- Au2Be [#139]: r2SCAN + SOC (remark: not checked against measurements) electron-phonon coupling constant λ 0.556, transport electron-phonon coupling constant λ_tr (along a) 0.582, transport electron-phonon coupling constant λ_tr (along c) 0.610, logarithmic average phonon energy ω_log 10.3 meV
- HfNi2Si2 [I4/mmm]: r2SCAN + SOC (remark: not checked against measurements) electron-phonon coupling constant λ 0.304, transport electron-phonon coupling constant λ_tr (along a) 0.328, transport electron-phonon coupling constant λ_tr (along c) 0.343, logarithmic average phonon energy ω_log 19.0 meV
- half-Heusler BiMgNi [#216]: r2SCAN meta-GGA (remark: not checked against measurements) electron-phonon coupling constant λ 0.290, transport electron-phonon coupling constant λ_tr 0.283, logarithmic average phonon energy ω_log 14.1 meV
- W: r2SCAN meta-GGA (remark: not checked against measurements) electron-phonon coupling constant λ 0.254, transport electron-phonon coupling constant λ_tr 0.257, logarithmic average phonon energy ω_log 19.4 meV [experiment: electron–phonon coupling constant = 0.28 (bulk value)]
- RhBe [Pm-3m]: DFT (PBEsol) (remark: not checked against measurements) electron-phonon coupling constant λ 0.360, transport electron-phonon coupling constant λ_tr 0.481, logarithmic average phonon energy ω_log 22.5 meV
- C49 Si2Ti: r2SCAN meta-GGA (remark: not checked against measurements) electron-phonon coupling constant λ 0.210, transport electron-phonon coupling constant λ_tr (along a) 0.200, transport electron-phonon coupling constant λ_tr (along b) 0.208, transport electron-phonon coupling constant λ_tr (along c) 0.200, logarithmic average phonon energy ω_log 31.9 meV
- CRe2 [#194]: DFT (PBEsol) (remark: not checked against measurements) electron-phonon coupling constant λ 0.241, transport electron-phonon coupling constant λ_tr (along a) 0.272, transport electron-phonon coupling constant λ_tr (along c) 0.268, logarithmic average phonon energy ω_log 31.0 meV
- Ti2InC [P63/mmc]: RPBE (remark: not checked against measurements) electron-phonon coupling constant λ 0.128, transport electron-phonon coupling constant λ_tr (along a) 0.146, transport electron-phonon coupling constant λ_tr (along c) 0.136, logarithmic average phonon energy ω_log 29.3 meV
- LuNi2Ge2 [I4/mmm]: RPBE (remark: not checked against measurements) electron-phonon coupling constant λ 0.465, transport electron-phonon coupling constant λ_tr (along a) 0.553, transport electron-phonon coupling constant λ_tr (along c) 0.474, logarithmic average phonon energy ω_log 11.1 meV
- Rh3W [#194]: r2SCAN + SOC (remark: not checked against measurements) electron-phonon coupling constant λ 0.411, transport electron-phonon coupling constant λ_tr (along a) 0.398, transport electron-phonon coupling constant λ_tr (along c) 0.412, logarithmic average phonon energy ω_log 20.7 meV
- LiRuGa2 [Fm-3m]: r2SCAN + SOC (remark: not checked against measurements) electron-phonon coupling constant λ 0.845, transport electron-phonon coupling constant λ_tr 0.912, logarithmic average phonon energy ω_log 9.40 meV
- B20 RhSi: r2SCAN meta-GGA (remark: not checked against measurements) electron-phonon coupling constant λ 0.121, transport electron-phonon coupling constant λ_tr 0.121, logarithmic average phonon energy ω_log 24.1 meV
- L12 Al3Lu: r2SCAN meta-GGA (remark: not checked against measurements) electron-phonon coupling constant λ 0.238, transport electron-phonon coupling constant λ_tr 0.242, logarithmic average phonon energy ω_log 23.6 meV
- L12 NbZn3 [Pm-3m]: r2SCAN meta-GGA (remark: not checked against measurements) electron-phonon coupling constant λ 0.189, transport electron-phonon coupling constant λ_tr 0.226, logarithmic average phonon energy ω_log 18.6 meV
- beta-BW [#63]: RPBE (remark: not checked against measurements) electron-phonon coupling constant λ 0.700, transport electron-phonon coupling constant λ_tr (along a) 0.740, transport electron-phonon coupling constant λ_tr (along b) 0.678, transport electron-phonon coupling constant λ_tr (along c) 0.782, logarithmic average phonon energy ω_log 21.9 meV
- AsRh2 [#225]: r2SCAN meta-GGA (remark: not checked against measurements) electron-phonon coupling constant λ 0.163, transport electron-phonon coupling constant λ_tr 0.161, logarithmic average phonon energy ω_log 16.9 meV
- Ag2CaGe2 [#139]: DFT (PBEsol) (remark: not checked against measurements) electron-phonon coupling constant λ 0.285, transport electron-phonon coupling constant λ_tr (along a) 0.287, transport electron-phonon coupling constant λ_tr (along c) 0.268, logarithmic average phonon energy ω_log 12.6 meV
- Zr2Si [I4/mcm]: DFT (PBEsol) (remark: not checked against measurements) electron-phonon coupling constant λ 0.195, transport electron-phonon coupling constant λ_tr (along a) 0.197, transport electron-phonon coupling constant λ_tr (along c) 0.214, logarithmic average phonon energy ω_log 21.1 meV
- Ge2Ni3Sr [#194]: r2SCAN + SOC (remark: not checked against measurements) electron-phonon coupling constant λ 0.252, transport electron-phonon coupling constant λ_tr (along a) 0.266, transport electron-phonon coupling constant λ_tr (along c) 0.267, logarithmic average phonon energy ω_log 13.2 meV
- Be2Nb3 [#127]: r2SCAN + SOC (remark: not checked against measurements) electron-phonon coupling constant λ 0.734, transport electron-phonon coupling constant λ_tr (along a) 0.734, transport electron-phonon coupling constant λ_tr (along c) 0.758, logarithmic average phonon energy ω_log 19.2 meV
- Ag2MgZn [#225]: r2SCAN + SOC (remark: not checked against measurements) electron-phonon coupling constant λ 0.323, transport electron-phonon coupling constant λ_tr 0.333, logarithmic average phonon energy ω_log 10.6 meV
- AuCu3-type In3Y [#221]: r2SCAN + SOC (remark: not checked against measurements) electron-phonon coupling constant λ 0.544, transport electron-phonon coupling constant λ_tr 0.547, logarithmic average phonon energy ω_log 11.1 meV
- cubic Laves phase Al2Lu [Fd-3m]: DFT (PBEsol) (remark: not checked against measurements) electron-phonon coupling constant λ 0.373, transport electron-phonon coupling constant λ_tr 0.387, logarithmic average phonon energy ω_log 18.5 meV
- Heusler MgNi2In [Fm-3m]: DFT (PBEsol) (remark: not checked against measurements) electron-phonon coupling constant λ 0.242, transport electron-phonon coupling constant λ_tr 0.263, logarithmic average phonon energy ω_log 12.0 meV
- B2 MgAu [Pm-3m]: DFT (PBEsol) (remark: not checked against measurements) electron-phonon coupling constant λ 0.370, transport electron-phonon coupling constant λ_tr 0.406, logarithmic average phonon energy ω_log 7.96 meV
- hexagonal B2Re: RPBE (remark: not checked against measurements) electron-phonon coupling constant λ 0.223, transport electron-phonon coupling constant λ_tr (along a) 0.274, transport electron-phonon coupling constant λ_tr (along c) 0.251, logarithmic average phonon energy ω_log 33.8 meV
- Ru2Si [Pnma]: RPBE (remark: not checked against measurements) electron-phonon coupling constant λ 0.438, transport electron-phonon coupling constant λ_tr (along a) 0.430, transport electron-phonon coupling constant λ_tr (along b) 0.444, transport electron-phonon coupling constant λ_tr (along c) 0.446, logarithmic average phonon energy ω_log 18.3 meV
- LiRuIn2 [Fm-3m]: r2SCAN + SOC (remark: not checked against measurements) electron-phonon coupling constant λ 0.351, transport electron-phonon coupling constant λ_tr 0.367, logarithmic average phonon energy ω_log 11.8 meV
- Pb [Fm-3m]: RPBE (remark: not checked against measurements; the lattice has imaginary phonons at 295 K in one or more functionals) electron-phonon coupling constant λ 1.25, transport electron-phonon coupling constant λ_tr 1.07, logarithmic average phonon energy ω_log 4.94 meV [experiment: electron–phonon coupling constant = 1.55 (approximate)]
- Au3Cd [Pm-3m]: DFT (PBEsol) (remark: not checked against measurements) electron-phonon coupling constant λ 0.302, transport electron-phonon coupling constant λ_tr 0.336, logarithmic average phonon energy ω_log 7.68 meV
- Ru2Si2Y [#139]: r2SCAN + SOC (remark: not checked against measurements) electron-phonon coupling constant λ 0.289, transport electron-phonon coupling constant λ_tr (along a) 0.302, transport electron-phonon coupling constant λ_tr (along c) 0.308, logarithmic average phonon energy ω_log 21.3 meV
- L12 Rh3V: r2SCAN meta-GGA (remark: not checked against measurements) electron-phonon coupling constant λ 0.289, transport electron-phonon coupling constant λ_tr 0.290, logarithmic average phonon energy ω_log 21.0 meV